DFT results

DFT (PBEsol) run on Ba2BiO6Ta (space group #12) finished: shear modulus (Hill average) = 45.25 GPa, Young's modulus (Hill average) = 122.0 GPa, Poisson's ratio (Hill average) = 0.349, longitudinal speed of sound in a polycrystal = 4.891 km/s, transverse speed of sound in a polycrystal = 2.358 km/s
DFT-LDA run on BiTe (space group P63/mmc) (remark: doubtful: it includes the strain energy of another functional's geometry) finished: energy relative to the P-3m1 structure = 368.2 meV/atom